With HSE06 on r2SCAN geometries, we obtain for an additional tungsten atom in the amorphous HfAl2O5 matrix (charge state q = +3, electron chemical potential at midgap, average over the cells' most stable sites) (remark: not checked against measurements; a learned potential made the glass) an insertion energy relative to an isolated W atom of -5.55 eV.